compound  symmetry  functional  energy at which direct absorption first reaches 1 per micrometre [eV]  calculated E_onset − Eg [eV]  energy at which direct absorption first reaches 10 per micrometre [eV]  589 nm absorption coefficient due to k-conserving transitions [per μm]  theoretical maximum power conversion efficiency of a 0.5 μm thick solar cell from direct absorption [%]
Li2FeI4  P-42m  r2SCAN+U+rVV10 shifted to the HSE06 gap  3.51  0.14  3.82  0.00  1.2
tetragonal lithium indium oxide (LiInO2)  I41/amd, No. 141  r2SCAN shifted to the HSE06 gap  4.14  0.75  4.53  0.00  0.0